Calculated properties

UCs2O4 (I4/mmm), (001)-plane biaxial strain: +1.5% by PBEsol => static dielectric constant κ 13.7
ScB6As7 (R3) by PBEsol => static dielectric constant κ 14.0